Computed values

Formula; Symmetry; Theory; Result
barium selenite; P21/c; r2SCAN shifted to the HSE06 gap; "photon energy at which the direct absorption coefficient reaches 1 μm⁻¹ 5.62 eV; theoretical blueshift of the absorption onset from the bandgap 0.02 eV; photon energy at which the direct absorption coefficient reaches 10 μm⁻¹ 6.08 eV; α at 589 nm (direct transitions only) 0.00 per μm; ideal PCE at 0.5 μm absorber thickness (direct transitions only) 0.0 %"
Ti2FeCoRh2Al2; P-4m2; r²SCAN; "main component V_zz of the EFG tensor at Ti -0.31 ×10²¹ V/m²; EFG asymmetry parameter η at the Ti site 1; Ti quadrupolar coupling magnitude 1.83 MHz; highest pure quadrupole resonance frequency of titanium 0.350 MHz; main component V_zz of the EFG tensor at Fe -0.37 ×10²¹ V/m²; EFG asymmetry parameter η at the Fe site 0.00"